Computed values

Calculations on CdMnGeO₄(301) surface (Pnma) with r2SCAN+U+rVV10 yield a surface energy of 1.07 J/m².

Calculations on Be₄Ga₂Ge₃SiN₁₀(102̄) surface (P2₁) with DFT (r2SCAN) yield a surface energy of 1.49 J/m².

Calculations on Mg₂FeOsO₆(101̄4) surface (R3) with r2SCAN+U (remark: may be polar) yield a surface energy of 1.46 J/m².

With r2SCAN+U, we obtain for Fe₃In₂GaO₉(0001) surface (P6₃/mcm) (remark: may be polar) a surface energy of 1.42 J/m².

With DFT (r2SCAN), we obtain for LiMg₃Co₄Mn₈S₁₆(100) surface (P4̄m2) a surface energy of 0.66 J/m².

Calculations on a (010)-oriented surface of crocoite (lead chromate) (NSP calculation) with r2SCAN+rVV10 yield a surface energy of 0.42 J/m².

Calculations on the (211) surface of MoSi (Pm-3m) with DFT (r2SCAN) yield a surface energy of 1.49 J/m².

Calculations on the (210) surface of Fe9Co4 (I4/m) with DFT (r2SCAN) yield a surface energy of 2.81 J/m².

Calculations on the (100) surface of Y12Fe5Pb (Immm) with DFT-LDA yield a surface energy of 1.07 J/m².

With DFT (r2SCAN), we obtain for Mn₃FeB₂(110) surface (Fmm2) a surface energy of 2.38 J/m².

With DFT (r2SCAN), we obtain for the (021) surface of Co3NiAlSi3 (P1) (no spin) a surface energy of 2.14 J/m².

Calculations on Ti₂MnSb₃(202̄1) surface (P6₃/mmc) with DFT (r2SCAN) yield a surface energy of 1.03 J/m².

Calculations on the (0001) surface of Hg3As4O12Cl2 (R-3) with r2SCAN+rVV10 yield a surface energy of 0.06 J/m².

Calculations on InSbSe(102) surface (Pm) with r2SCAN+rVV10 (remark: may be polar) yield a surface energy of 0.33 J/m².

With DFT (PBEsol), we obtain for TaV₂Mo₂C₃(114) surface (I4/mmm) a surface energy of 2.54 J/m².

With DFT (r2SCAN), we obtain for the (11-22) surface of Ca2Si (P-62m) (remark: may be polar) a surface energy of 0.83 J/m².